Simulation summary

Task: estimate the r2SCAN result for ZnMoO4 in P2/c.
Answer: density 5.72 g/cm³, energy above competing phases -26 meV/atom and cohesive energy 5.06 eV/atom
In experiments on ZnMoO4 (P-1), the density is 4.34 g/cm³.

Task: estimate the Boltzmann equation in PET-MAD, on a structure that the potential relaxed and DFT didn't result for CuCoO2 in R-3m, no. 166 (temperature: 300).
Answer: share of the lattice thermal conductivity that is tunnelling between modes at 300 K by the Boltzmann equation in a learned potential 0.14 %, share of the heat-carrying phonons' scattering that is by four-phonon collisions at 300 K by the Boltzmann equation in a learned potential 10.5 %, free path beyond which half of the heat is carried at 300 K by the Boltzmann equation in a learned potential 147.1 nm, lattice thermal conductivity along a at 300 K by the Boltzmann equation in a learned potential 101.19 W/(m K), lattice thermal conductivity along b at 300 K by the Boltzmann equation in a learned potential 101.19 W/(m K) and lattice thermal conductivity along c at 300 K by the Boltzmann equation in a learned potential 111.65 W/(m K)

Q: What does Ziman's formula (on r²SCAN's electron-phonon coupling, with PBEsol's spin-orbit correction) give for CrB-type HfAl (spin-orbit: if heavy)?
A: The rise of the phonon-limited resistivity with temperature at 300 K in r2SCAN, with any correction for spin-orbit coupling is 0.358 % per K.

Q: What does HSE06 give for ScNbO4 in I4_1/a, no. 88?
A: The magnetic moment is 0.00 μB/atom.

Task: estimate the Boltzmann equation in the hybrid HSE06 result for RbMn4O8 in Cm (temperature: 300).
Answer: mean width of the phonons, as a share of their frequency, in HSE06 at 300 K 2.5 % and share of the lattice thermal conductivity that is tunnelling between modes at 300 K by the Boltzmann equation in HSE06 2.85 %

Task: estimate the r2SCAN result for Sr12Sn4OS15 in I-43m.
Answer: bulk modulus 45 GPa

Q: What does Ziman's formula (on r²SCAN's electron-phonon coupling, with PBEsol's spin-orbit correction) give for B2 IrAl (spin-orbit: if heavy)?
A: The rise of the phonon-limited resistivity with temperature at 300 K in r2SCAN, with any correction for spin-orbit coupling is 0.381 % per K.

Task: estimate the r²SCAN, of the electrons alone, at long wavelengths result for BaO3 in Aea2, no. 41.
Answer: birefringence 0.094 and refractive index 1.727

Q: What does HSE06+D3 give for AuAlGeTe4 in I-4, no. 82?
A: The formation energy is -0.19 eV/atom.

Task: estimate the r²SCAN+U result for Al4Ti3B4O18 in P2_1/c, no. 14 (spin-restricted).
Answer: calculated band gap 2.95 eV

Q: What does r2SCAN give for Ni4SiP6S in R3, no. 146?
A: The shear modulus is 114 GPa and the Young's modulus is 273 GPa.

Q: What does r2SCAN give for GaSnAsO6 in P312, no. 149?
A: The formation energy is -1.68 eV/atom.